Computed values

- rearranged form of amorphous Al2O3 with OH, then modified (added HCl: 0.9 per nm²), recoil ejection of AlCl from the surface, kick along the outward normal to the group fragment of 1 Al and 1 Cl as a whole, which has 4 Al-O bonds to the surface and whose Al lies 2.50 Å below the highest atom, 1.11 nm² cell at 0 K, one trajectory after a recoil of 20.39 eV: r2SCAN molecular dynamics (remark: a learned potential made the glass) force pulling the fragment of 1 Al and 1 Cl back (at 6.83 fs) 5.15 eV/Å, force pulling the fragment of 1 Al and 1 Cl back (at 13.87 fs) 7.39 eV/Å, force pulling the fragment of 1 Al and 1 Cl back (at 21.32 fs) 7.50 eV/Å, force pulling the fragment of 1 Al and 1 Cl back (at 30.93 fs) 6.24 eV/Å, force pulling the fragment of 1 Al and 1 Cl back (at 41.42 fs) 2.84 eV/Å, force pulling the fragment of 1 Al and 1 Cl back (at 53.42 fs) 1.89 eV/Å